monoclinic La5O2NS4 [C2/m] / r2SCAN meta-GGA / wavenumber of the highest-lying longitudinal polar phonon: 532 cm⁻¹
orthorhombic La4O4S3 [Amm2] / r2SCAN meta-GGA / wavenumber of the highest-lying longitudinal polar phonon: 522 cm⁻¹
PtS2 [R-3m] / r2SCAN and r2SCAN+rVV10 / wavenumber of the highest-lying longitudinal polar phonon: 333 cm⁻¹
orthorhombic CsAuSe [Cmcm] / r2SCAN and r2SCAN+rVV10 / wavenumber of the highest-lying longitudinal polar phonon: 240 cm⁻¹
trigonal Pd2ZrO6 [P-31m] / r2SCAN meta-GGA / wavenumber of the highest-lying longitudinal polar phonon: 695 cm⁻¹
monoclinic Sm2MnTiO6 [P2_1/c] / r2SCAN+U and HSE06 / wavenumber of the highest-lying longitudinal polar phonon: 681 cm⁻¹
Ba4Mn2O7 [Cmce] / r2SCAN+U and HSE06 / wavenumber of the highest-lying longitudinal polar phonon: 631 cm⁻¹
monoclinic LaFeGe2O7 [P2_1/c] / r2SCAN+U and HSE06 / wavenumber of the highest-lying longitudinal polar phonon: 879 cm⁻¹